Computed values

With ωB97M-V/SMD//B3LYP-D4, we obtain for the TS1 structure on the aqueous-phase pathway for Si–O scission of Si(OH)2F-OSi(OH)3 (a molecular model of SiO2) by the OH⁻ anion (no further explicit waters, etchant at 1 mol/L, associative path; at this point: Si-O forms and H transfer) a Si-O Wiberg bond order (bond to the leaving group) of 0.71, an IAO-derived charge of the silicon center of 1.94 e, a q_IAO(leaving O) of -1.04 e and a bond order (Wiberg) of the nascent Si–O bond of 0.31.
Calculations on a Si atom (bonded to 1 N at 1.63 Å, 1 O at 1.64 Å, 1 Ge at 2.37 Å and 1 Si at 2.39 Å; bonded to the added N; 0.8 Å into the Si0.5Ge0.5 from the interface) at an O vacancy with added N (charge -1; 0.1 Å into the Si0.5Ge0.5 from the interface) in a stack of SiO2 on (001)-oriented Si0.5Ge0.5 strained to match the silicon lattice with HSE06 ΔSCF (remark: atoms' shifts narrowly missed their lab check; one small model of the interface; the alloy is an ordered stand-in; includes a wider rearrangement of the stack; atoms move off their sites; the frozen core made Si's shifts 12% too large in test molecules) yield a Si 2p XPS peak shift towards higher binding energy from the mean peak position inside defect-free Si0.5Ge0.5 of 0.31 eV.
With DFT (r2SCAN), we obtain for an O atom (bonded to 1 In, 1 Ga and 1 Zn; 2.99 Å from the defect) at an O vacancy holding one H (charge +1; as H on metal; the missing O was bonded to 2 In and 1 Ga; nearest metals Ga at 1.8 Å, In at 2.0 Å, In at 2.4 Å, Zn at 3.2 Å and Zn at 3.3 Å) in a-InGaZnO4 obtained at a quenching rate of 3 K ps⁻¹ (remark: such values missed their lab check; a learned potential made the glass) a ¹⁷O quadrupole coupling constant (C_Q) of 5.92 MHz and an electric field gradient asymmetry parameter of 0.52.
With PW6B95-D3(BJ)//ωB97X-D3(BJ), we obtain for Mo(CO)5 + CH3CH2I → Mo(C2H5)I(CO)5 (gas phase, oxidative addition) (remark: the same calculation in ωB97M-V missed its lab check on activation energies; backside and radical paths weren't searched) a H(TS) − H(separated reactants) at 298 K on the singlet (S = 0) surface of 50.6 kJ/mol.
With RPBE//rev-vdW-DF2, we obtain for CHCHO/Mo(110) (remark: the same calculation in rev-vdW-DF2 missed its lab check) a formation energy (gas-phase references: CH4, H2O, H2) of 2.03 eV.
With rev-vdW-DF2, we obtain for decomposition of adsorbed Al(CH2CHCH2)(C2H5)2 to adsorbed Al(C2H5)2 and adsorbed CH2CHCH2 on Al/Ir-terminated IrAl(110) (remark: this method puts whole depositions too far uphill) a ΔE_rxn (species adsorbed separately) of -0.44 eV.
Calculations on the reaction Hf(NO3)4 → HfN4O12* (with its ring open) at a full inhibitor layer of (dimethylamino)trimethylsilane (bound by SiMe3(NMe2) → SiC5H14N* + ½ H2; 2.0 per nm²), less one molecule per cell, on bare W(110) (1.48 nm² cell) with rev-vdW-DF2//r2SCAN+rVV10 (remark: not checked against measurements; other bonds change too) yield a reaction energy from the separated reactants to the adsorbed products of -19.23 eV.
Calculations on a zero-bias (short-circuit) FE-Hf0.5Zr0.5O2(001) (Pca2_1) capacitor with two SrO-terminated SrVO3(001) contacts (8 cation planes thick, ordered alloy, cubic perovskite SrVO3 strained to fit the film, abrupt single-domain model, polarization counted from cubic fluorite) with spin-polarized r2SCAN+rVV10 on geometries relaxed without spin (remark: the same calculation in r2SCAN+rVV10 missed its lab check; the electrode is strained by up to 6.8%; sensitive to spin; includes any change in the interface's bonding) yield a ΔφBn on switching P from pointing toward the electrode to pointing away from it of -0.38 eV.
With ωB97M-V//ωB97X-D3(BJ), we obtain for the gas-phase dissociation Ir(NMe2)3⁺ → Ir(NMe2)2⁺ + NMe2 (remark: not checked against measurements; a ground state's spin is unsure) a reaction energy for dissociation at 0 K of 3.30 eV.
With harmonic transition-state theory on rev-vdW-DF2, we obtain for the reaction Ir(MeCp)(chd)* → Ir(cyclo[CH2CHCHCHCHCH])(MeCp)* + H* on Ir(111) precovered with 7.4 O per nm² (1.61 nm² cell, chd: 1,3-cyclohexadiene) (remark: this method missed its lab check on clean surfaces' barriers; an adsorbed state may be short-lived; may be too fast, as any rise to the separated fragments isn't counted) a log10 kf(200 °C) in s⁻¹ of 10.6, a log10 kf(300 °C) in s⁻¹ of 11.1 and a log10 kf(400 °C) in s⁻¹ of 11.4.
With ωB97M-V/SMD//B3LYP-D4, we obtain for the aqueous cleavage of the Si-O bond of Si(OSiH3)2(OH)-OSiH3 (a cluster model of SiO2) by H2O2 (keeping its O-O bond) (3 further explicit waters, etchant at 1 mol/L, associative path) (remark: this method missed its lab check; the change with temperature is unreliable) a ΔG‡(80 °C, largest rise from reactants or any earlier minimum) of 97.0 kJ/mol and a per-bond log10 TST rate (rate in s⁻¹) for 1 M etchant at T = 80 °C of -1.5.
With ωB97M-V//PBE0-D3(BJ), we obtain for the gas-phase reaction WCl4 → WCl3 + Cl a BDE at 298 K of 363.6 kJ/mol, a ΔG_rxn at 298 K and 1 bar of 323 kJ/mol, a ΔG_rxn at 500 K and 1 bar of 294 kJ/mol and a ΔG_rxn at 700 K and 1 bar of 265 kJ/mol.